First-principles data

elementary step BHBr2* + * → BHBr* + Br* on Mo(110) by rev-vdW-DF2 (remark: the saddle is mainly another motion than the bond's breaking) -> transition-state B–Br bond length for the bond being broken 2.14 Å, ν_imag of the transition state (magnitude, slab frozen) 14 cm⁻¹, net Bader charge of the adsorbate at the transition state -0.83 e, zero-point energy correction to the forward activation energy -0.01 eV